Calculated properties

monoclinic GaPd2CaSr [C2, No. 5], 1:1 superlattice / r2SCAN / mean nearest-neighbour (NN) distance of strontium for a coordination number of 15: 3.460 Å / mean nearest-neighbour (NN) distance of calcium for a coordination number of 15: 3.418 Å